## (Sr,Nb)-codoped HfO2 in the non-polar Pbcn phase, with Sr on 6.25% and Nb on 12.5% of cation sites, zero pressure, one Hf26Nb4Sr2O64 SQS
r²SCAN+rVV10 results
V/N_cation: 36.10 Å³

## MFM capacitor at V = 0 (film: Pca21 ZrO2 (001), both electrodes: TiN (111) with Ti termination), 8 cation planes thick, rock-salt TiN strained to fit the film, abrupt single-domain model, polarization counted from cubic fluorite, with 1/2 O removed for each outermost cation at its top interface
LDA on r²SCAN+rVV10 geometries results
remark: not checked against measurements; a band edge is near the Fermi level in r2SCAN+rVV10, so carriers may spill into the film; electrons in the film probably pin an interface's barrier
shift in the average of the top and bottom electron barriers on switching the polarization from down to up: -0.12 eV

## distorted cubic TaN(100) without adsorbates, surface Ta atom (bonded to 5 N, and to 2 C of the adsorbate; 0.7 Å below the adsorbate-free surface's top heavy atom) beside intact adsorbed CoCp2, adsorbed at an areal density of 0.65/nm²
RPBE ΔSCF on r²SCAN+rVV10 geometries results
remark: its lab check passed, but had no case like this; the thin slab distorts; the surface is metastable, as it has a lower form; partly dissociated, with a bond stretched by over 18%; the slab is probably too thin, so it may be 0.4 eV off
ΔBE(Ta 4f7/2) vs. the substrate peak: -0.12 eV

## As2Se3 with an amorphous structure, reaction As-As + H2 → As-H + H-As of one molecule with one As-As bond, at one 2.51 Å bond picked for a low transition state and as typical, with the attacked As bonded to 1 Se and 2 As, and the leaving As to 2 Se and 1 As at angles of 89° and 107° to the bond
PBE0-D3(BJ) on r²SCAN+rVV10 geometries results
remark: a learned potential made the glass
theoretical electronic gap of the cell at k = 0 before the gas molecule enters: 2.72 eV
theoretical E_g(Γ) of the cell in the reactant complex: 2.72 eV
theoretical E_g (Γ point, TS): 2.12 eV
theoretical Γ-point band gap of the product supercell: 2.71 eV

## sinoite (Si2N2O), hafnium interstitial migration, path: the lowest for long-range travel along one line, charge +2
r2SCAN meta-GGA results
remark: the supercell may bias an open shell's anisotropy; not checked against measurements
strain derivative of the migration barrier for biaxial strain in the (001) plane (tensile positive): -105 meV/%
strain derivative of the migration barrier for uniaxial stress along [100] (tensile strain positive): -23 meV/%

## near-interface V_Al, SiO2 on the polar faces of Al0.25Ga0.75N, 5.8 Å from interface 1 toward the Al0.25Ga0.75N bulk, metal-polar (0001) Al0.25Ga0.75N/SiO2 boundary, bonds to 4 N
HISS results
remark: one site in one model; shallow levels aren't counted; the defect moves or rebonds away from this site
thermodynamically stable charge state for E_F at the Al0.25Ga0.75N valence band maximum: 4 e
stable charge state at the CBM of Al0.25Ga0.75N: -3 e

## low-density non-crystalline InGaZnO4 (mass density 5.53 g/cm³), O atom (bonded to 2 In and 2 Zn; 3.34 Å from the defect) at an O vacancy with one H 4.3 Å away (charge +1; as H on metal; the missing O was bonded to 3 Ga and 1 Zn; the metals nearest to the vacant site are Ga at 2.1 Å, Zn at 2.2 Å, Ga at 2.4 Å, Ga at 2.5 Å and Ga at 3.1 Å)
r2SCAN meta-GGA results
remark: not checked against measurements; a learned potential made the glass; the structure isn't a minimum in HSE06; without the cell's charged background, about 0.2 eV higher per unit of positive charge; with the core hole its sign may differ
O 1s BE shift (initial state only) vs. mean O BE of the defect-free film: 0.61 eV
ΔE_B(O 1s, initial state) with respect to the same site in the defect-free cell: 0.39 eV

## bixbyite In2O3 [Ia-3], interstitial O, charge -2, C3 symmetry
PBEsol at r²SCAN's lattice results
⟨d(O–In)⟩ (defect O, 4 neighbors, 80-site cell, 1 k-point): 2.156 Å